DFT results

| crystal | case | functional | remark | E_seg relative to a substitutional site in bulk Cu (negative if bound) [eV] |
|---|---|---|---|---|
| Mn at the Σ11 (113)[1-10] symmetric tilt grain boundary in fcc Cu | substituting on the most open Cu site, one solute atom per 0.85 nm² | r²SCAN | this method missed its lab check | -0.13 |